First-principles data

- Sr2Pt4Zn3In (P-4m2): r2SCAN+D3(BJ)-ATM electronic density of states near the Fermi level (within about 0.4 eV) 0.335 states/eV per atom
- Ti5Ge (C2/m): PBEsol electronic density of states near the Fermi level (within about 0.4 eV) 1.276 states/eV per atom
- L12 VCo₃, hafnium substituting for vanadium (Hf_V), substitution level 1/8: r2SCAN+rVV10 electronic density of states near the Fermi level (within about 0.4 eV) 0.827 states/eV per atom
- CaNiSi₃ (I4mm), neutral nickel vacancy (V_Ni), 25-atom supercell: MS-B86bl electronic density of states near the Fermi level (within about 0.4 eV) 0.298 states/eV per atom
- VRh₂Ga (I4/mmm), neutral vanadium vacancy (Vac_V), 32-atom supercell: vdW-DF2 electronic density of states near the Fermi level (within about 0.4 eV) 0.811 states/eV per atom, net μ_spin per cell 0.001 Bohr magnetons, largest atomic spin magnetic moment 0.001 Bohr magnetons
- RhAl3 (P42/mnm), neutral Rh vacancy, 32-atom cell: r²SCAN electronic density of states near the Fermi level (within about 0.4 eV) 0.218 states/eV per atom
- Ca₂PdAu (P4/mmm), cadmium substituting for calcium (Cd_Ca), substitution level 1/16: HSE03 electronic density of states near the Fermi level (within about 0.4 eV) 0.371 states/eV per atom
- Sn2SiGe2 (Cm), P substituting for Ge (next to 1 Ge, 1 Si and 2 Sn), 25% P: HISS electronic density of states near the Fermi level (within about 0.4 eV) 0.181 states/eV per atom
- Ba₂CaTaO₆ (C2/m), neutral interstitial barium (Baᵢ), 30-atom supercell: PBEsol electronic density of states near the Fermi level (within about 0.4 eV) 0.511 states/eV per atom
- Ba₂ScIrO₆ (Fm3̄m), neutral interstitial barium (Baᵢ), 30-atom supercell: r²SCAN electronic density of states near the Fermi level (within about 0.4 eV) 0.244 states/eV per atom, spin polarisation near the Fermi level -72.59 %, net μ_spin per cell 4 Bohr magnetons, largest atomic spin magnetic moment 0.857 Bohr magnetons
- Ni₁₈Al₄GaSi (I4/mmm): TASK electronic density of states near the Fermi level (within about 0.4 eV) 0.664 states/eV per atom, spin polarisation near the Fermi level -53.62 %, largest atomic spin magnetic moment 0.340 Bohr magnetons
- TiNbNi2Si4 (P4mm), neutral Nb vacancy, 32-atom cell: r2SCAN+rVV10 electronic density of states near the Fermi level (within about 0.4 eV) 0.587 states/eV per atom
- Hf₃Ti₄C₂N₅ (R3m), oxygen substituting for nitrogen (O_N) (site 2 of 5), O doping level: 20%: HSE12 (remark: doubtful: the average over energy may be far from the value at the Fermi level itself, and can even change the other way) electronic density of states near the Fermi level (within about 0.4 eV) 0.245 states/eV per atom
- Ca₂Pd₄Ga₃Sb (P4̄m2), neutral calcium vacancy (V_Ca), 30-atom supercell: PBEsol electronic density of states near the Fermi level (within about 0.4 eV) 0.459 states/eV per atom
- B2 PdAl (Pm3̄m), platinum substituting for palladium (Pt_Pd), substitution level 1/16: optB86b-vdW electronic density of states near the Fermi level (within about 0.4 eV) 0.336 states/eV per atom
- RuSn2 (I4/mcm): HISS electronic density of states near the Fermi level (within about 0.4 eV) 0.407 states/eV per atom
- ordered Ta₁.₅Nb₀.₅VC₃ (P4mm), hafnium substituting for vanadium (Hf_V) (site 1 of 2), substitution level 1/8: HSE06 electronic density of states near the Fermi level (within about 0.4 eV) 0.285 states/eV per atom
- CoPd₄Pt₄ (Cm): r²SCAN electronic density of states near the Fermi level (within about 0.4 eV) 1.020 states/eV per atom, spin polarisation near the Fermi level -21.74 %, largest atomic spin magnetic moment 2.311 Bohr magnetons
- ordered Zr₀.₁₂₅Ti₀.₈₇₅N (Cmmm): HISS electronic density of states near the Fermi level (within about 0.4 eV) 0.322 states/eV per atom
- D019 WIr₃: vdW-DF electronic density of states near the Fermi level (within about 0.4 eV) 0.589 states/eV per atom
- PdSe2 (Pa-3), Al substituting for Pd, 1 in 8: r2SCAN+rVV10 electronic density of states near the Fermi level (within about 0.4 eV) 0.553 states/eV per atom
- MgPtAl₅ (P4/mmm), neutral magnesium-on-platinum antisite defect (Mg_Pt), 28-atom supercell: PBEsol electronic density of states near the Fermi level (within about 0.4 eV) 0.354 states/eV per atom
- Fe₄Pd₃Pt₂ (Imm2): r²SCAN electronic density of states near the Fermi level (within about 0.4 eV) 0.682 states/eV per atom, spin polarisation near the Fermi level -52.77 %
- PtCuO₂ (R3̄m): PBEsol electronic density of states near the Fermi level (within about 0.4 eV) 0.801 states/eV per atom
- Hf₂Ta₂V₃C₇ (R3̄m), zirconium substituting for tantalum (Zr_Ta), Zr doping level: 25%: BLYP electronic density of states near the Fermi level (within about 0.4 eV) 0.415 states/eV per atom
- Mg2Pt9Ni (P4/mmm): PBEsol electronic density of states near the Fermi level (within about 0.4 eV) 0.976 states/eV per atom
- YCuSi (P6̄m2), neutral copper-on-yttrium antisite defect (Cu_Y), 36-atom supercell: r²SCAN electronic density of states near the Fermi level (within about 0.4 eV) 0.520 states/eV per atom
- MoPt2-type WPt₂: r²SCAN electronic density of states near the Fermi level (within about 0.4 eV) 0.485 states/eV per atom
- BaRhF₆ (R3̄m), oxygen substituting for fluorine (O_F), O doping level: 16.7%: r2SCAN+SOC electronic density of states near the Fermi level (within about 0.4 eV) 0.013 states/eV per atom, net μ_spin per cell 1.994 Bohr magnetons, largest atomic spin magnetic moment 0.919 Bohr magnetons, magnitude of the largest atomic orbital magnetic moment 0.016 Bohr magnetons
- AuCu₄Sn₃ (Pmm2): HSE06 electronic density of states near the Fermi level (within about 0.4 eV) 0.344 states/eV per atom
- Ge₄SiC (I4̄m2), aluminum substituting for germanium (Al_Ge) (next to 2 C and 2 Ge), substitution level 1/20: r²SCAN electronic density of states near the Fermi level (within about 0.4 eV) 0.125 states/eV per atom
- WTlOBr₄ (P1̄), sulfur substituting for oxygen (S_O), substitution level 1/4: r2SCAN+rVV10 electronic density of states near the Fermi level (within about 0.4 eV) 0.457 states/eV per atom